DFT results

compound & symmetry & theory & shortest N–neighbor distance in the first coordination shell [Å] & longest N bond length in the first coordination shell [Å] \\
\hline
GeSi2N4 & P21/m & DFT (PBE) & 1.740 & 1.865 \\
GaAlN$_2$ & Cm, No. 8 & DFT (PBE) & 1.905 & 1.983 \\